{"compound": "Ti segregated at the Σ7 (21-30)[0001] symmetric tilt grain boundary in hcp Ru", "system": "solute coverage of one atom per 0.61 nm²", "method": "r2SCAN meta-GGA", "remark": "not checked against measurements; the host has moments that may be an artifact", "free-surface segregation energy from a substitutional site in bulk Ru (negative if bound) (solute at its most stable site on either fracture surface) [eV]": -0.92}
{"compound": "Mn at the coincidence interface of Ru(0001) with Ti-terminated TiN(111)", "system": "one solute atom per 1.01 nm², matched at 16:13 surface cells, rotated by 13.9°, TiN strained by 0.3% and 0.3%", "method": "r2SCAN meta-GGA", "remark": "not checked against measurements; an idealized interface, with no sites tried inside the TiN; the conductor would break within itself first", "free-surface segregation energy from a substitutional site in bulk Ru (negative if bound) (solute on the TiN fracture surface) [eV]": 0.39}